DFT results

HSE06 run on aluminum phosphate (Pnma) finished: calculated E_g (direct) = 7.70 eV
r²SCAN run on Tc4Os3Al (Pmma) finished: mean atomic volume = 14.2 Å^3/atom
HSE06 run on YSc(BO3)2 (C2) finished: calculated VBM–CBM gap = 5.90 eV
r2SCAN+rVV10 run on ScAgSb2 (P4/nmm) finished: mean atomic volume = 22.4 Å^3/atom
r²SCAN run on RaOs2O6 (P-1) finished: bulk modulus = 134 GPa
r2SCAN+rVV10 run on CuTi2SbO6 (Amm2) finished: maximum magnetic moment on an individual atom = 0.46 μB, volume magnetization μ_0M = 0.06 T, magnitude of the spin polarisation of the Fermi-level density of states = 84 %, ferromagnetic stabilization energy relative to the lowest competing magnetic order = 21 meV per magnetic atom
r²SCAN run on Cs4AgI3 (Im-3m), (211) surface finished: surface energy per unit area = 0.15 J/m^2
r²SCAN run on (116)-oriented La2Mn2ThP2O4 surface (I4/mmm) finished: ionization potential (IP) = 3.52 eV
r2SCAN+rVV10 run on Cd6TeSe5 (P3m1) finished: magnetic moment per atom = 0.00 μ_B/atom
r²SCAN run on Ba2ThSnO6 (R-3) finished: calculated VBM–CBM gap = 4.87 eV
r2SCAN+rVV10 run on TaWS5 (Pc), no spin finished: mean atomic volume = 19.2 Å^3/atom
HSE06 run on NaAgCuAuS2 (P2/c) finished: magnetic moment per atom = 0.00 μ_B/atom
r2SCAN+rVV10 run on GeV3OS4 (Pm) finished: magnetic moment per atom = 0.00 μ_B/atom
r²SCAN run on TaIr (Pmma) finished: mean atomic volume = 15.9 Å^3/atom
r²SCAN run on Mg3MnScN4 (C2/m) finished: magnetic moment per atom = 0.40 μ_B/atom
r2SCAN+rVV10 run on VCu2Bi (Pmm2) finished: mean atomic volume = 17.0 Å^3/atom
r²SCAN run on Ca3Ni4 (P-6m2) finished: formation energy from the elements = -0.03 eV/atom
PBEsol run on Nb2Tc (I4/mmm), compare: elements finished: PBEsol equilibrium volume = 16.31 Å^3/atom, E_form at the PBEsol level = -0.258 eV/atom
r²SCAN run on Fe5Sn7 (I4mm) finished: magnetic moment per atom = 0.00 μ_B/atom
r²SCAN run on Y3Fe4Si6 (Cmmm) finished: modulus of rigidity (G) = 70 GPa, Young's modulus (Y) = 177 GPa
r²SCAN run on FrK2As (P63cm) finished: ρ_calc = 3.68 g cm⁻³, energy above the lowest-energy combination of other phases = 25 meV per atom
AMSET (on r2SCAN's bands) run on ZnTe (R3m), light: 520, lifetime: 1, gap: HSE06, bands: semilocal finished: electron mobility (μ_e) of the cell's absorber = 841.5 cm²/Vs, hole mobility μ_p in the solar cell = 80.4 cm²/Vs
HSE06 run on LiCd2InTe4 (I-4) finished: formation energy from the elements = -0.68 eV/atom
r2SCAN+rVV10 run on CuHfTaTe5 (P21/m) finished: mean atomic volume = 26.2 Å^3/atom
r2SCAN+U run on Ba2NiPdO5 (P-1) finished: mean atomic volume = 15.4 Å^3/atom
r²SCAN run on FeAsTe (P21212) finished: calculated VBM–CBM gap = 0.71 eV
r2SCAN+rVV10 run on Cu4OI2 (P222) finished: formation energy from the elements = -0.25 eV/atom
r2SCAN+rVV10 run on CuAl2Sn2P5 (C2) finished: ρ_calc = 3.93 g cm⁻³, energy above the lowest-energy combination of other phases = 14 meV per atom, atomization energy per atom = 3.98 eV/atom
r²SCAN run on ZrMoN (P4/mmm) finished: formation energy from the elements = -1.28 eV/atom
r2SCAN+U run on MgZn2FeSn2O8 (P2221) finished: ρ_calc = 5.89 g cm⁻³, energy above the lowest-energy combination of other phases = -5 meV per atom
r²SCAN run on YSn (Cmcm) finished: bulk modulus = 70 GPa
r2SCAN+rVV10 run on PrScCdH7 (C2/m), no spin finished: mean atomic volume = 10.0 Å^3/atom